Sn$_2$VS$_3$Se$_3$ [R3]
functional: PBEsol+DMFT
largest screened d-shell local moment in the paramagnetic phase: 0.389 μB
maximum equal-time d-shell moment: 1.833 μB
quasiparticle mass enhancement: 1.271

Cu$_3$TaTi$_4$ [P4/mmm]
functional: PBEsol+DMFT
largest screened d-shell local moment in the paramagnetic phase: 0.365 μB
maximum equal-time d-shell moment: 1.702 μB
quasiparticle mass enhancement: 1.264